Within r2SCAN+rVV10, Ca2(O2)F2 (P-3m1) is found to have a magnetization M of 0.00 μB per atom.